Simulation summary

trigonal Rb2Ti6O6N3 (P-31m) by r²SCAN → net spin moment 0.00 μ_B/atom
tetragonal VW8 (I4/mmm) by r²SCAN → bulk modulus B0 307 GPa
orthorhombic praseodymium aluminate (Imma) by r²SCAN → formation energy per atom -3.56 eV per atom
monoclinic InGaTe2 (C2/c) by r2SCAN+rVV10 → crystal density 5.52 g/cm³, energy relative to competing phases 18 meV per atom, cohesive energy 3.08 eV per atom
cubic MnTi3N4 (Pm-3m) by r²SCAN → net spin moment 0.44 μ_B/atom
orthorhombic RbMoReO7 (Cmc2_1) by r2SCAN+U+rVV10 → net spin moment 0.00 μ_B/atom
triclinic Mg16AuZr7O32 (P-1) by HSE → calculated VBM–CBM gap 2.15 eV
trigonal Ti3C2Sb (P-3m1) by r²SCAN → calculated VBM–CBM gap 0.00 eV